* gas-phase dissociative electron attachment e⁻ + SiMe3(hfac) → SiMe2(hfac)⁻ + CH3, hfac: hexafluoroacetylacetonato: PBE0-D3(BJ)//ωB97X-D3(BJ) (remark: not checked against measurements) 0 K thermochemical threshold energy -0.20 eV
* gas-phase dissociative ionization e⁻ + NbCl5(NMe3) → NbCl5⁺ + NMe3 + 2 e⁻: B2GP-PLYP-D3(BJ)//ωB97X-D3(BJ) (remark: not checked against measurements) 0 K thermochemical threshold energy 11.21 eV
* gas-phase dissociative ionization e⁻ + Sc(NH2)(NEtMe)2 → Sc(NEtMe)2⁺ (rearranged) + NH2 + 2 e⁻: B2GP-PLYP-D3(BJ)//ωB97X-D3(BJ) (remark: not checked against measurements) 0 K thermochemical threshold energy 9.12 eV
* gas-phase dissociative ionization e⁻ + CoCp(C2Me2)(CO) → CoCp(C2Me2) + CO⁺ + 2 e⁻, C2Me2: 2-butyne: B2GP-PLYP-D3(BJ)//ωB97X-D3(BJ) (remark: not checked against measurements; the double hybrid and the other functionals disagree; a ground state's spin is unsure; spin-contaminated) 0 K thermochemical threshold energy 16.37 eV
* gas-phase dissociative ionization e⁻ + Fe(CO)4(NMe3) → Fe(CO)4 + NMe3⁺ + 2 e⁻: PBE0-D3(BJ)//ωB97X-D3(BJ) (remark: not checked against measurements; the double hybrid and the other functionals disagree; a ground state's spin is unsure) 0 K thermochemical threshold energy 8.56 eV
* gas-phase dissociative ionization e⁻ + W(CO)4(PMe3) → W(CO)3(PMe3)⁺ + CO + 2 e⁻: PBE0-D3(BJ)//ωB97X-D3(BJ) (remark: not checked against measurements) 0 K thermochemical threshold energy 9.21 eV
* gas-phase dissociative electron attachment e⁻ + Se(NH2)(NEt2) → Se(NEt2)⁻ + NH2: r2SCAN-D4//ωB97X-D3(BJ) (remark: not checked against measurements) 0 K thermochemical threshold energy 0.58 eV
* gas-phase dissociative ionization e⁻ + Pt(OH)(hfac) → Pt(hfac)⁺ + OH + 2 e⁻, hfac: hexafluoroacetylacetonato: ωB97M-V//ωB97X-D3(BJ) (remark: not checked against measurements) 0 K thermochemical threshold energy 11.59 eV